Computed values

When an O atom (bonded to 1 In and 2 Ga; 3.40 Å from the defect) at interstitial H (charge -1; as a hydroxyl; nearest metals Zn at 2.3 Å, Ga at 2.4 Å, Ga at 2.4 Å, In at 2.8 Å and In at 2.9 Å) in amorphous In-Ga-Zn-O (In:Ga:Zn = 2:2:1) is calculated with HSE06 on r2SCAN geometries (remark: such values missed their lab check; a learned potential made the glass; it may ionize in a larger cell; metals trap two of the electrons, and in HSE06 such forms are almost never as stable as charge +1), the ¹⁷O quadrupolar coupling constant C_Q is 4.93 MHz. When an O atom (bonded to 3 In and 1 Zn; 2.57 Å from the defect) at an O vacancy (charge +2; the missing O was bonded to 3 In and 1 Ga; nearest metals In at 2.3 Å, In at 2.3 Å, Ga at 2.5 Å, In at 2.6 Å and In at 3.4 Å) in amorphous In-Ga-Zn-O (In:Ga:Zn = 5:1:3) is calculated with r²SCAN (remark: such values missed their lab check; a learned potential made the glass), the ¹⁷O quadrupolar coupling constant C_Q is 4.17 MHz and the EFG asymmetry parameter η is 0.21. When an O atom (bonded to 3 In and 1 Zn; 3.62 Å from the defect) at interstitial H (charge -1; as a hydroxyl; nearest metals Ga at 2.5 Å, Zn at 2.5 Å, In at 2.6 Å, In at 2.6 Å and Zn at 3.3 Å) in amorphous phase of InGaZnO4 (3 K/ps quench) is calculated with LAK on r2SCAN geometries (remark: such values missed their lab check; a learned potential made the glass; it may ionize in a larger cell; metals trap two of the electrons, and in HSE06 such forms are almost never as stable as charge +1), the ¹⁷O quadrupolar coupling constant C_Q is -2.25 MHz. We ran r2SCAN with semicore states on an O atom (bonded to 1 In, 2 Ga and 1 Zn at 1.86 to 2.49 Å) in amorphous In-Ga-Zn-O (In:Ga:Zn = 2:3:1) (pristine structure from quench run 1) (remark: such values missed their lab check; a learned potential made the glass) and found that its ¹⁷O quadrupolar coupling constant C_Q is 3.13 MHz. When an O atom (bonded to 3 In and 1 Ga at 1.91 to 2.47 Å) in amorphous In-Ga-Zn-O (In:Ga:Zn = 4:1:1) (pristine structure from quench run 2) is calculated with r2SCAN with semicore states (remark: such values missed their lab check; a learned potential made the glass; the sign means little, as η is near 1), the ¹⁷O quadrupolar coupling constant C_Q is 2.59 MHz. When an O atom (bonded to 2 In and 1 Ga at 1.85 to 2.26 Å) in amorphous In-Ga-Zn oxide (In:Ga:Zn = 2:1:1) (defect-free, quenched sample 4) is calculated with r2SCAN with semicore states (remark: such values missed their lab check; a learned potential made the glass), the ¹⁷O quadrupolar coupling constant C_Q is 5.31 MHz. When an O atom (bonded to 3 In; 3.54 Å from the defect) at an O vacancy holding one H (charge +1; as H on metal; the missing O was bonded to 4 In; nearest metals In at 1.9 Å, In at 2.3 Å, In at 2.3 Å, In at 2.4 Å and In at 3.8 Å) in amorphous In-Ga-Zn-O (In:Ga:Zn = 5:1:6) is calculated with r²SCAN (remark: such values missed their lab check; a learned potential made the glass), the ¹⁷O quadrupolar coupling constant C_Q is 3.19 MHz and the EFG asymmetry parameter η is 0.39. We ran HSE06 on r2SCAN geometries on an O atom (bonded to 2 Ga and 1 Zn at 1.83 to 2.17 Å) in amorphous In-Ga-Zn-O (In:Ga:Zn = 1:3:2) (pristine structure from quench run 2) (remark: such values missed their lab check; a learned potential made the glass) and found that its ¹⁷O quadrupolar coupling constant C_Q is 4.26 MHz. We ran HSE06 on r2SCAN geometries on an O atom (bonded to 3 In and 1 Zn; 2.68 Å from the defect) at interstitial H (charge -1; as a hydroxyl; nearest metals In at 2.3 Å, Zn at 2.3 Å, In at 2.4 Å, In at 2.5 Å and In at 2.9 Å) in non-crystalline In-Zn oxide of metal composition In:Zn = 2:1 (remark: such values missed their lab check; a learned potential made the glass; it may ionize in a larger cell; metals trap two of the electrons, and in HSE06 such forms are almost never as stable as charge +1; includes a lasting rearrangement of the glass) and found that its ¹⁷O quadrupolar coupling constant C_Q is 2.97 MHz. When an O atom (bonded to 1 In, 1 Ga and 2 Zn at 1.87 to 2.25 Å) in amorphous In-Ga-Zn oxide (In:Ga:Zn = 1:1:2) (defect-free, quenched sample 6) is calculated with LAK on r2SCAN geometries (remark: such values missed their lab check; a learned potential made the glass), the ¹⁷O quadrupolar coupling constant C_Q is -2.72 MHz. When an O atom (bonded to 2 In and 1 Ga; 3.18 Å from the defect) at an O vacancy (charge 0; the missing O was bonded to 3 In and 1 Ga; nearest metals Ga at 1.5 Å, In at 1.8 Å, In at 2.4 Å, In at 3.3 Å and Ga at 3.3 Å) in non-crystalline In-Ga oxide of metal composition In:Ga = 3:1 is calculated with HSE06 on r2SCAN geometries (remark: such values missed their lab check; a learned potential made the glass), the ¹⁷O quadrupolar coupling constant C_Q is 3.03 MHz. We ran LAK on r2SCAN geometries on an O atom (bonded to 1 Ga and 2 Zn at 1.78 to 1.93 Å) in amorphous In-Ga-Zn oxide (In:Ga:Zn = 1:1:4) (defect-free, quenched sample 4) (remark: such values missed their lab check; a learned potential made the glass) and found that its ¹⁷O quadrupolar coupling constant C_Q is 4.53 MHz. When an O atom (bonded to 1 Ga and 3 Zn at 1.93 to 2.09 Å) in amorphous In-Ga-Zn-O (In:Ga:Zn = 4:2:3) (pristine structure from quench run 1) is calculated with LAK on r2SCAN geometries (remark: such values missed their lab check; a learned potential made the glass), the ¹⁷O quadrupolar coupling constant C_Q is 4.15 MHz. We ran LAK on r2SCAN geometries on an O atom (bonded to 4 In at 2.08 to 2.27 Å) in non-crystalline In2O3 (pristine structure from quench run 4) (remark: such values missed their lab check; a learned potential made the glass) and found that its ¹⁷O quadrupolar coupling constant C_Q is -2.68 MHz. When an O atom (bonded to 2 In and 1 Zn at 1.97 to 2.10 Å) in amorphous In-Ga-Zn-O (In:Ga:Zn = 2:1:3) (pristine structure from quench run 2) is calculated with r²SCAN (remark: such values missed their lab check; a learned potential made the glass), the ¹⁷O quadrupolar coupling constant C_Q is -4.41 MHz and the EFG asymmetry parameter η is 0.81. When an O atom (bonded to 3 Ga; 2.63 Å from the defect) at interstitial H (charge +1; as a hydroxyl; nearest metals Ga at 2.4 Å, Ga at 2.5 Å, Ga at 2.7 Å, Ga at 3.1 Å and Ga at 3.3 Å) in non-crystalline Ga2O3 is calculated with LAK on r2SCAN geometries (remark: such values missed their lab check; a learned potential made the glass; includes a lasting rearrangement of the glass), the ¹⁷O quadrupolar coupling constant C_Q is 5.37 MHz.